Computed values

Formula & System & Method & Remark & Si 2p3/2 core ionization energy (relative to the vacuum level of the surface with no adsorbate, calibrated using one experimental peak) [eV] & Si 2p3/2 chemical shift referenced to the substrate's own Si 2p3/2 line [eV] \\
\hline
silicon (100) surface in the 2×1 reconstruction with one chlorine atom bonded to each dimer atom & surface Si atom (bonded to 3 Si, and to N of the adsorbate; 2.0 Å below the adsorbate-free surface's top heavy atom) beside intact adsorbed imidazole, coverage 0.85 × 10¹⁴ cm⁻² & HSE06 ΔSCF on r²SCAN+rVV10 geometries & a bond of the surface opens & 106.10 & 1.03 \\